{"compound": "wurtzite AlN", "space_group": "P63mc", "system": "Pd on Al's site, net spin 2 μB at charge +1 and 3 μB at charge 0", "method": "r2SCAN", "remark": "such barriers missed their lab check, and real ones can be far lower", "classical capture barrier from the configuration-coordinate curves (hole capture at charge 0) [eV]": 0.03, "Marcus capture barrier (hole capture at charge 0) [eV]": 0.01}